Computed values

Compound  Symmetry  Functional  Result
MnRuGa$_2$  Fm$\bar{3}$m, no. 225  DFT-r2SCAN  E$_f$ -0.28 eV/atom
CuNiO2  C2/c  DFT-r2SCAN  max. atomic moment 1.54 μB; saturation magnetization 0.00 T
BaSrO$_2$  R$\bar{3}$m, no. 166  DFT-HSE06  calculated band gap E$_g$ 3.98 eV
Cs$_2$KCeI$_6$  Fm$\bar{3}$m, no. 225  the free ion's multiplets  μ$_{eff}$ (free f ion, 300 K) 2.6 μB
Y$_2$MgNi$_2$  P4/mbm, no. 127  DFT-r2SCAN  net spin moment 0.00 μB/atom
Sr2Mn2O5  Pbam  r2SCAN+U+rVV10  calculated density 5.42 g/cm³; E$_{hull}$ (compound itself excluded from the hull) -24 meV per atom
Cu$_2$ZrCl$_6$  C2/m, no. 12  DFT-HSE06  calculated min. direct gap 3.33 eV
IrPSe  R3, no. 146  HSE06+D3  V/N 15.8 A^3/atom